First-principles data

Q: What does r²SCAN give for Nd4Si2O7Se3 (I4_1/amd) (T = 300 K)?
A: The a-axis phonon thermal conductivity κ_ph is 1.5 W/(m K), the b-axis lattice thermal conductivity is 1.5 W/(m K) and the c-axis phonon thermal conductivity k_ph is 1.1 W/(m K).

Task: estimate the r²SCAN+rVV10 result for CuMg2InSe4 (Cm) (T = 300 K).
Answer: lattice thermal conductivity 4.0 W/(m K), isotope-pure lattice thermal conductivity (LTC) 4.1 W/(m K), κ_ph with boundary scattering for 100 nm grains 2.4 W/(m K), phonon thermal diffusivity 2.6 mm²/s, isochoric heat capacity Cv 1.55 MJ/(m³ K) and anharmonic linewidth/frequency (heat-capacity-weighted, %) 2.3

Q: What does r²SCAN+U give for beta-manganese(II) tetraborate?
A: The rms atomic displacement of manganese per Cartesian direction at 0 K is 0.041 Å, the rms atomic displacement of boron per Cartesian direction at 0 K is 0.049 Å and the rms atomic displacement of oxygen per Cartesian direction at 0 K is 0.048 Å.

Q: What does r²SCAN+U and HSE06 give for NiRhNbO6 (P4_2nm)?
A: The wavenumber ν̃ of the most intense IR line is 522 1/cm, the integrated IR intensity (strongest peak) is 4824 km/mol, the total infrared intensity is 21608 km/mol and the maximum polar-mode LO frequency ω_LO is 798 1/cm.

Q: What does r²SCAN give for BaPr2Ti3O10 (Cmcm)?
A: The electronic part of the relative permittivity (ε_el) is 4.96, the RI is 2.23, the double refraction is 0.107, the normal-incidence reflectivity from ε_∞ is 0.145, the electronic polarisability is 28.7 Å³ per formula unit and the maximum polar-mode LO frequency ω_LO is 879 1/cm.

Q: What does r²SCAN and r²SCAN+rVV10 give for AgIn5Se4S4 (P-42m) (remark: signs depend on the cell's orientation)?
A: The electronic contribution to the electro-optic coefficient r41 is -2.92 pm/V and the electronic contribution to the electro-optic coefficient r63 is -2.88 pm/V.

Q: What does r²SCAN and r²SCAN+rVV10 give for ZnInAlTe4 (I-4) (remark: signs depend on the cell's orientation)?
A: The 41 component of the linear electro-optic tensor r is 4.85 pm/V, the 63 component of the linear electro-optic tensor r is 4.34 pm/V, the 51 component of the linear electro-optic tensor r is 0.22 pm/V and the 13 component of the linear electro-optic tensor r is 0.14 pm/V.

Task: estimate the r²SCAN result for K3NpO4(OH)2·2H2O (P2_1/c).
Answer: electronic part of the relative permittivity (ε_el) 2.68, ionic contribution to the dielectric constant 3.77, RI 1.64, double refraction 0.050, normal-incidence reflectivity from ε_∞ 0.059 and electronic polarisability 18.8 Å³ per formula unit

Task: estimate the r²SCAN with spin–orbit coupling result for Ag4Bi3InS8 (R-3m) (remark: The undoped crystal's own electrons and holes change the coefficient by 10 μV/K or more up to 10²⁰ per cm³ at 300 K, up to 10²¹ at 600 K and up to 10²¹ at 900 K, and the second set's often at heavier doping and lower temperature too. Those values hang on the overlap, and on giving electrons and holes the same relaxation time. r2SCAN can close a real gap. HSE06 gives these bands a gap of 0.06 eV).
Answer: intrinsic σ/τ along the a axis at 300 K 14 ×10¹⁸ per Ω m s, intrinsic σ/τ along the a axis at 600 K 16 ×10¹⁸ per Ω m s, intrinsic σ/τ along the a axis at 900 K 20 ×10¹⁸ per Ω m s, undoped electrical conductivity over relaxation time along the c axis at 300 K 11 ×10¹⁸ per Ω m s, undoped electrical conductivity over relaxation time along the c axis at 600 K 13 ×10¹⁸ per Ω m s and undoped electrical conductivity over relaxation time along the c axis at 900 K 17 ×10¹⁸ per Ω m s

Q: What does r²SCAN give for Cu4In3AlSe8 (P1)?
A: The Fröhlich coupling constant α for electrons is 0.118, the polaron binding energy for electrons is 3.1 meV, the electron-polaron mass m_pol is 0.061 m_0, the hole Fröhlich coupling constant is 0.369, the h⁺ polaron binding energy is 9.9 meV and the average longitudinal optical (LO) phonon energy is 27 meV.

Q: What does r²SCAN give for NaLi3Si6 (Pnma) (at 600 K)?
A: The frequency below which phonons contribute 50% of κ_L in 100 nm grains is 75 1/cm and the frequency below which phonons contribute 90% of κ_L in 100 nm grains is 175 1/cm.

Task: estimate the r²SCAN+U result for CaMg2VF8 (Cmmm).
Answer: constant-volume specific heat (Cv, 298 K) 0.855 J g⁻¹ K⁻¹